Computed values

Crystal & Space group & System & Functional & Ionization energy [eV] \\
\hline
monoclinic RbMgMnCl$_{6}$ & C2, monoclinic & (100) slab, t$_{film}$ = 6.5 Å & HSE06 hybrid DFT & 8.19 \\
B2NP & Pmc21 & (110) surface, 10.0 Å film & GGA-PBEsol & 5.14 \\
monoclinic ordered Ga$_{0.6}$Al$_{0.4}$P & C2, monoclinic & (100) slab, t$_{film}$ = 4.3 Å & r2SCAN meta-GGA & 5.26 \\
orthorhombic SrGeOSe$_{2}$ & P2$_{1}$2$_{1}$2$_{1}$, orthorhombic & (100) slab, t$_{film}$ = 9.3 Å & r2SCAN meta-GGA & 5.59 \\
orthorhombic SiP2 & Pnma & sheet, 2 layers & r2SCAN+rVV10 & 5.83 \\
tetragonal CsAuH$_{3}$ & I4/mmm, tetragonal & (100) slab, t$_{film}$ = 6.2 Å & r2SCAN meta-GGA & 5.47 \\
CsKS & P4/nmm & (100) surface, 12.6 Å film & MVS & 3.11 \\
Y$_{2}$CF$_{2}$ & - & (11$\bar{2}$0) thin film, ~7 Å thick, indexed on the ordered crystal's axes & HSEsol & 3.38 \\
triclinic BaAs$_{2}$Te$_{2}$Se$_{6}$ & P$\bar{1}$, triclinic & (110) slab, t$_{film}$ = 13.0 Å & HSEsol & 5.30 \\
ZrF4 & P21/c & (001) surface, 11.5 Å film & sX-LDA & 12.42 \\
diindium pentatelluride(II) & C2/c, monoclinic & 2D form, 3-layer stack & HSE12 & 5.52 \\
monoclinic Sr$_{2}$ZrSnO$_{6}$ & P2$_{1}$/c, monoclinic & (010) slab, t$_{film}$ = 11.5 Å & r2SCAN+D3(BJ)-ATM & 6.18 \\
monoclinic InAl$_{2}$Sb$_{3}$ & Cc, monoclinic & (010) slab, t$_{film}$ = 6.7 Å & r2SCAN meta-GGA & 5.03 \\
stannite Ag$_{2}$CdGeSe$_{4}$ & I$\bar{4}$2m, tetragonal & (100) slab, t$_{film}$ = 8.8 Å & GGA-PBEsol & 5.58 \\
orthorhombic ordered Si$_{0.5}$Sn$_{0.5}$ & Pnnm, orthorhombic & (100) slab, H-terminated 12.0 Å slab & LAK & 5.03 \\
monoclinic Ge$_{2}$Si$_{5}$ & C2/m, monoclinic & (001) slab, H-terminated 17.6 Å slab & LAK & 4.66 \\
monoclinic SrGeN$_{2}$ & P2$_{1}$/c, monoclinic & (001) slab, t$_{film}$ = 5.2 Å & optB88-vdW & 3.50 \\
monoclinic InAl$_{2}$P$_{3}$ & Cc, monoclinic & (010) slab, t$_{film}$ = 5.9 Å & HSE06 hybrid DFT & 5.89 \\
Ca4BiTe2Br & I4/mmm & (100) surface, 12.5 Å film & GGA-PBEsol & 4.13 \\
rhombohedral cobalt(III) chloride & R$\bar{3}$, rhombohedral & 2D form, 3-layer stack & DFT-LDA & 6.59 \\
orthorhombic CsCNSe & Pnma, orthorhombic & (010) slab, t$_{film}$ = 15.9 Å & HSE06 hybrid DFT & 5.80 \\
tetragonal KNaLaNbO$_{5}$ & P4/nmm, tetragonal & (100) slab, t$_{film}$ = 11.5 Å & r2SCAN+rVV10 & 4.69 \\
orthorhombic barium trisulfide & Aea2, orthorhombic & (100) slab, t$_{film}$ = 10.3 Å & r2SCAN meta-GGA & 4.45 \\
CsTiSeS2 & P-1 & (100) surface, 21.5 Å film & GGA-PBEsol & 5.09 \\
BaTiO3 & C2/c & (110) surface, 15.1 Å film & r2SCAN meta-GGA & 5.69 \\
orthorhombic Ba$_{2}$HgAsBi & Cmc2$_{1}$, orthorhombic & (100) slab, t$_{film}$ = 9.6 Å & GGA-PBEsol & 3.31 \\
tetragonal MgZn$_{2}$WN$_{4}$ & I$\bar{4}$2m, tetragonal & (100) slab, t$_{film}$ = 7.0 Å & HSE06 hybrid DFT & 6.44 \\
Sr2ScSbO6 & - & (010) film, about 11 Å thick, with S for the outermost O & HISS+SOC & 7.49 \\
orthorhombic GaAl$_{2}$As$_{2}$Sb & Imm2, orthorhombic & (010) slab, t$_{film}$ = 6.2 Å & r2SCAN meta-GGA & 4.88 \\
trigonal Pd$_{2}$TeSe$_{6}$ & P$\bar{3}$1m, trigonal & (11$\bar{2}$0) slab, t$_{film}$ = 6.7 Å & HSE06 hybrid DFT & 5.41 \\
rhombohedral Sc$_{2}$BiSe & R3m, rhombohedral & (11$\bar{2}$0) slab, t$_{film}$ = 7.8 Å & MS-PBEl & 3.68 \\
monoclinic PbSnSTe & P2$_{1}$/m, monoclinic & (010) slab, t$_{film}$ = 4.3 Å & TASK & 4.82 \\